DFT results

| compound | system | method | vanadium 4s content of the orbital containing the added electron in the relaxed negative ion [%] | fraction of the relaxed anion's excess-electron orbital outside the occupied free-atom shells [%] | excess-electron orbital RMS radius (optimised anion) [Å] |
|---|---|---|---|---|---|
| gaseous V(SH) | name: (sulfanyl)vanadium | ωB97M-V//ωB97X-D3(BJ) | 76 | 16 | 2.6 |